We ran LAK on r2SCAN geometries on an O atom (bonded to 2 Ga and 1 Zn; 3.62 Å from the defect) at an O vacancy with one H 3.5 Å away (charge -1; as H on metal; the missing O was bonded to 1 In and 3 Zn; the metals nearest to the vacant site are In at 1.6 Å, In at 1.8 Å, Zn at 2.0 Å, Zn at 3.6 Å and In at 3.9 Å) in a-InGaZnO₄ (cooling rate 270 K/ps) (remark: such values missed their lab check; a learned potential made the glass; metals trap two of the electrons, and in HSE06 such forms are almost never as stable as charge +1; includes a lasting rearrangement of the glass) and found that its ¹⁷O NMR quadrupolar coupling parameter C_Q is 3.56 MHz.

We ran r2SCAN + one-dimensional multiphonon theory with HSE06 coupling on a copper-on-zinc substitution paired with a vacancy on the zinc sublattice in ZnO (overall spin moment 4 μB when the defect charge is +1, 3 μB when it is 0) (remark: the spin is unsure; one charge would lose its carrier to a band; such values missed their lab check badly, and real capture can be far faster) and found that its direct multiphonon-emission cross section for valence-band hole capture at 300 K, q = 0 is 9.1e-18 cm².

We ran PBEsol on HSE06 geometries on a gold substitutional in diamond (C) (charge +2, spin 1/2, about C3v symmetry, nucleus: C with 4 C at 1.50 to 1.56 Å and 1 Au at 2.54 Å, 1.5 Å from the atom with the most spin, mean of 3 alike) and found that its A_iso(¹³C) is -12.3 MHz, its ¹³C anisotropic hyperfine parameter b (A∥ = a + 2b) is 1.78 MHz and its net spin within the atom's Voronoi cell is 0.010 electrons.

When a niobium-on-hafnium substitution paired with interstitial fluorine in monoclinic HfO₂ (charge -1, spin 1/2, about C1 symmetry, nucleus: Nb with 7 O at 2.02 to 2.35 Å and 1 F at 2.50 Å, part of the defect and with the most spin) is calculated with PBEsol on HSE06 geometries (remark: transition-metal guests' couplings missed their lab check; much of the isotropic part may be the PAW potential's error; the PAW potential put a test molecule's isotropic part far off; the orbital term is left out, and may be large), the isotropic part of the ⁹³Nb hyperfine tensor is -172 MHz.

We ran LDA on r2SCAN+rVV10 geometries on a shorted capacitor of polar (Pca21) Hf0.5Zr0.5O2 (001) on Ti-ended TiN(111) and under W(110) (8 cation planes thick, ordered alloy, rock-salt TiN and bcc W strained to fit the film, abrupt single-domain model, polarization counted from cubic fluorite, polarized away from the top interface) (remark: not checked against measurements; the film became distorted at an interface) and found that its out-of-plane electric field in the film (negative when opposite to the polarization) is -4.8 MV/cm.

We ran r²SCAN on an yttrium-on-aluminum substitution paired with a nitrogen self-interstitial in AlN (charge state -3) and found that its Bader partial charge q on one nitrogen atom lying 1.1 Å from the defect center is -2.30 e, its Bader partial charge q on one nitrogen atom lying 2.1 Å from the defect center is -2.32 e, its average net Bader charge of 2 nitrogen atoms at a distance of 2.3 Å from the defect centre is -2.28 e, its average net Bader charge of 4 aluminum atoms at a distance of 2.3 Å from the defect centre is 2.42 e, its average net Bader charge of 2 nitrogen atoms at a distance of 3.0 Å from the defect centre is -2.36 e and its Bader partial charge q on one nitrogen atom lying 3.1 Å from the defect center is -2.39 e.

When a cadmium-on-gallium substitution in GaN (charge 0, spin 1/2, about Cs symmetry, nucleus: Ga with 4 N at 1.92 to 1.96 Å, 5.17 Å from the atom with the most spin, mean of 2 alike) is calculated with PBEsol on HSE06 geometries, the nuclear quadrupole coupling constant (NQCC) of gallium-69 is -7.35 MHz and the net spin within the atom's Voronoi cell is 0.003 electrons.

When a free-standing (011) film of 8 cation layers cut from polar orthorhombic (Pca21) Hf0.5Zr0.5O2 (polar axis c, Hf and Zr in alternate planes, with 2 H2O taken up on each face and 1 × (H⁺ taken off on the positive face and H⁺ added on the negative face) per 37 Å² cell) is calculated with one-shot HSE06 on r2SCAN+rVV10 orbitals and geometries (remark: not checked against measurements; the bare film is only metastable; sensitive to the arrangement of H), the ionisation energy change ΔIE from the bare film (bulk band-edge reference, two-face average) is 0.53 eV.

When gaseous SiF(OH)3 (name: fluorotrihydroxysilane) is calculated with binary-encounter-Bethe (BEB) theory on G0W0 levels//ωB97X-D3(BJ) (remark: not checked against measurements), the electron-impact TICS at 200 eV is 8.06 Å², the electron-impact TICS at 500 eV is 5.10 Å² and the electron-impact TICS at 1000 eV is 3.19 Å².

We ran r2SCAN+rVV10 on a coherent, periodic (111) multilayer of perovskite-phase BaTiO₃ and BaSnO₃ (repeating sequence of 2 then 2 cation planes, unstressed cell) (remark: not checked against measurements) and found that its energy measured from the phase-separated perovskites 0.5 BaTiO₃ + 0.5 BaSnO₃ is 9.3 meV per formula unit.

We ran r²SCAN on interstitial sulfur in Ru₂Al₃ (I4/mmm, #139) (energetically preferred site, S with 2 Al and 4 Ru neighbors) and found that its QTAIM atomic charge q(S) is -1.27 e and its V_Bader(S) is 14.6 Å³.

We ran r2SCAN+rVV10 on an Al atom (bonded to 3 C, and to N of the surface) of intact adsorbed AlMe3 on amorphous Si₃N₄ terminated with 4.3 F and 4.3 NH per nm² (θ = 0.86 nm⁻²) (remark: one small patch, and a learned potential made the glass; the surface is metastable, as it has a lower form) and found that its minimum bond distance r_min(Al–C) is 1.97 Å, its longest Al–C bond length is 1.98 Å, its distance from adsorbate Al to the bonded surface N atom is 2.09 Å and its height above the topmost non-hydrogen atom of the adsorbate-free surface is 1.2 Å.